{"compound": "SiGeO4", "space_group": "P1, no. 1", "system": "-0.5% (100) biaxial strain", "method": "HSE06", "calculated band gap E_g [eV]": 6.42}
{"compound": "NaSrInF6", "space_group": "P312", "system": "at 10 GPa", "method": "rMS-RPBEl", "atomic volume [Å^3/atom]": 14.5}
{"compound": "Sr4Mg2Sb3As", "space_group": "Cm, no. 8", "method": "r2SCAN", "cell length a [Å]": 17.49, "b [Å]": 4.664, "lattice parameter c [Å]": 8.101, "D_calc [g/cc]": 4.219, "average distance from each atom to its closest neighbor [Å]": 2.970, "cell angle beta (conventional cell) [deg]": 90.40}
{"compound": "Ga5PAs2Sb2", "space_group": "R3m, no. 160", "method": "HSE12s+SOC", "remark": "doubtful: the gap is so narrow that the bands may be crossed or inverted", "calculated E_g (direct) [eV]": 0.046}